formula	symmetry	case	method	atomic volume [Å^3/atom]
ZnCdGeSiO6	R3	+2% uniaxial strain along [0001]	r²SCAN	10.4
ScSn<sub>3</sub>As<sub>4</sub>	Pm-3m	-	WC	22.8